DFT results

We ran HSE03 on MgBiSbO6 [P42nm] (remark: doubtful: it includes the strain energy of another functional's geometry) and found that its mixing energy relative to MgBi₂O₆ and MgSb₂O₆ in the P42/mnm structure is 3.227 meV per atom.

We ran HSE03 on orthorhombic Mg₂BiSb₃O₁₂ [#35] (remark: doubtful: it includes the strain energy of another functional's geometry) and found that its mixing energy relative to MgBi₂O₆ and MgSb₂O₆ in the P42/mnm structure is 4.265 meV per atom.

When orthorhombic Mg₂Bi₃SbO₁₂ [#35] is calculated with DFT (LDA) (remark: doubtful: it includes the strain energy of another functional's geometry), the mixing energy relative to MgBi₂O₆ and MgSb₂O₆ in the P42/mnm structure is 3.347 meV per atom.